{"compound": "strontium carbonate", "space_group": "Ama2", "method": "PBE", "formation enthalpy [eV per atom]": -2.23, "observed": "SrCO3 (Pnma): formation enthalpy = -290 kcal/mol (298 K)"}
{"compound": "CrBSe3", "space_group": "P63/m", "method": "PBE", "formation enthalpy [eV per atom]": -0.23}
{"compound": "TaMn6Ir6", "space_group": "I4/mmm", "method": "r2SCAN", "formation enthalpy [eV per atom]": -0.46}
{"compound": "Li₂RhGa", "space_group": "F4̄3m", "method": "PBE", "formation enthalpy [eV per atom]": -0.48}
{"compound": "TiFe₂Co₄Si", "space_group": "R3̄m", "method": "r2SCAN", "formation enthalpy [eV per atom]": -0.35}
{"compound": "LiNiPd₂", "space_group": "P2/m", "method": "r2SCAN", "formation enthalpy [eV per atom]": -0.17}
{"compound": "MgTi2Tl", "space_group": "P4/mmm", "method": "r2SCAN", "formation enthalpy [eV per atom]": -0.04}
{"compound": "MgIO₄(IO₃)", "space_group": "C2", "method": "r2SCAN", "formation enthalpy [eV per atom]": -0.77}